DFT results

A Fe-for-Si substitution in α-quartz silica (charge 0, spin 2, about C2 symmetry, nucleus: O with 2 Si at 1.61 Å, 4.03 Å from the atom with the most spin, mean of 2 alike) was studied in hybrid DFT (HSE06), where its smallest-magnitude principal value of the ¹⁷O hyperfine tensor equals 0.03 MHz, its ¹⁷O HFC principal value Aii (second largest in magnitude) equals 0.10 MHz, its largest-magnitude principal value of the ¹⁷O hyperfine tensor equals -1.15 MHz and its A_iso^core(¹⁷O) equals 0.23 MHz.
A Si-for-Hf substitution adjacent to a C-for-O substitution in m-hafnium oxide (charge +3, spin 1/2, on the O site with 3 Hf at a mean 2.08 Å, about C1 symmetry, nucleus: O with 1 Si at 1.75 Å and 3 Hf at 2.20 to 2.42 Å, 2.62 Å from the atom with the most spin) was studied in hybrid DFT (HSE06), where its smallest-magnitude principal value of the ¹⁷O hyperfine tensor equals -4.75 MHz, its ¹⁷O HFC principal value Aii (second largest in magnitude) equals -4.83 MHz, its largest-magnitude principal value of the ¹⁷O hyperfine tensor equals -13.4 MHz and its A_iso^core(¹⁷O) equals 2.03 MHz.